Calculations on the (211) surface of Ba2PbTiO6 (Fm-3m) (on: anion) with r2SCAN yield a ΔE_H* (anion site) of -1.17 eV.
With r2SCAN, we obtain for V<sub>6</sub>WO<sub>14</sub> (P4<sub>2</sub>/mnm) a shear modulus of elasticity of 113 GPa and a Young's modulus of elasticity of 293 GPa.